Calculated properties

LDA predicts that C15 NbCo₂ (Fd3̄m, no. 227) (-2.4% uniaxial strain along [111]) has a density of states within about 0.2 eV of the Fermi level of 1.569 states/eV per atom.